First-principles data

r2SCAN meta-GGA predicts that YPdAs (P63mc, no. 186) has a volume-normalised absorption cross-section of a small spherical particle in water over 400–700 nm of 13 μm²/μm³ and a volume-normalised absorption cross-section of a small spherical particle in water over 700–1350 nm of 1.1 μm²/μm³. r2SCAN meta-GGA predicts that Y3ThRu4 (R-3m, no. 166) has a volume-normalised absorption cross-section of a small spherical particle in water over 400–700 nm of 15 μm²/μm³ and a volume-normalised absorption cross-section of a small spherical particle in water over 700–1350 nm of 6.1 μm²/μm³. r2SCAN meta-GGA gives BaPtSn2 (Cmcm, no. 63) a volume-normalised absorption cross-section of a small spherical particle in water over 400–700 nm of 16 μm²/μm³ and a volume-normalised absorption cross-section of a small spherical particle in water over 700–1350 nm of 8.6 μm²/μm³. r2SCAN meta-GGA predicts that AgInGa2 (P21/m) has a volume-normalised absorption cross-section of a small spherical particle in water over 400–700 nm of 7.9 μm²/μm³ and a volume-normalised absorption cross-section of a small spherical particle in water over 700–1350 nm of 2.5 μm²/μm³. r2SCAN meta-GGA predicts that Mg2AuGa8 (P4/mmm, no. 123) has a volume-normalised absorption cross-section of a small spherical particle in water over 400–700 nm of 5.3 μm²/μm³ and a volume-normalised absorption cross-section of a small spherical particle in water over 700–1350 nm of 1.5 μm²/μm³. r2SCAN meta-GGA gives Ti2CuAl3 (R-3m, no. 166) a volume-normalised absorption cross-section of a small spherical particle in water over 400–700 nm of 17 μm²/μm³ and a volume-normalised absorption cross-section of a small spherical particle in water over 700–1350 nm of 5.3 μm²/μm³. r2SCAN meta-GGA predicts that ScRhSb (Pnma) has a volume-normalised absorption cross-section of a small spherical particle in water over 400–700 nm of 14 μm²/μm³ and a volume-normalised absorption cross-section of a small spherical particle in water over 700–1350 nm of 6.9 μm²/μm³. r2SCAN meta-GGA gives Sc2GeTe (R3m, no. 160) a volume-normalised absorption cross-section of a small spherical particle in water over 400–700 nm of 13 μm²/μm³ and a volume-normalised absorption cross-section of a small spherical particle in water over 700–1350 nm of 4.8 μm²/μm³. r2SCAN meta-GGA gives MoCrMn (Imma, no. 74) a volume-normalised absorption cross-section of a small spherical particle in water over 400–700 nm of 8.1 μm²/μm³ and a volume-normalised absorption cross-section of a small spherical particle in water over 700–1350 nm of 3.1 μm²/μm³. r2SCAN meta-GGA predicts that DyCo2Si2 (I4/mmm, no. 139) has a volume-normalised absorption cross-section of a small spherical particle in water over 400–700 nm of 18 μm²/μm³ and a volume-normalised absorption cross-section of a small spherical particle in water over 700–1350 nm of 7.0 μm²/μm³. r2SCAN meta-GGA gives CaMgIr (P-62m, no. 189) a volume-normalised absorption cross-section of a small spherical particle in water over 400–700 nm of 18 μm²/μm³ and a volume-normalised absorption cross-section of a small spherical particle in water over 700–1350 nm of 4.8 μm²/μm³. r2SCAN meta-GGA predicts that Cu6TiGeS8 (F-43m, no. 216) has a volume-normalised absorption cross-section of a small spherical particle in water over 400–700 nm of 14 μm²/μm³ and a volume-normalised absorption cross-section of a small spherical particle in water over 700–1350 nm of 9.5 μm²/μm³. r2SCAN meta-GGA gives V4Mn3Rh (P4/mmm, no. 123) a volume-normalised absorption cross-section of a small spherical particle in water over 400–700 nm of 13 μm²/μm³ and a volume-normalised absorption cross-section of a small spherical particle in water over 700–1350 nm of 5.0 μm²/μm³. r2SCAN meta-GGA predicts that CaMg4 (I4/m, no. 87) has a volume-normalised absorption cross-section of a small spherical particle in water over 400–700 nm of 14 μm²/μm³ and a volume-normalised absorption cross-section of a small spherical particle in water over 700–1350 nm of 2.1 μm²/μm³. r2SCAN meta-GGA gives SrPt2ZnIn (I-4m2, no. 119) a volume-normalised absorption cross-section of a small spherical particle in water over 400–700 nm of 21 μm²/μm³ and a volume-normalised absorption cross-section of a small spherical particle in water over 700–1350 nm of 7.5 μm²/μm³. r2SCAN meta-GGA gives Rh8AuB5 (C2/m, no. 12) a volume-normalised absorption cross-section of a small spherical particle in water over 400–700 nm of 19 μm²/μm³ and a volume-normalised absorption cross-section of a small spherical particle in water over 700–1350 nm of 5.5 μm²/μm³.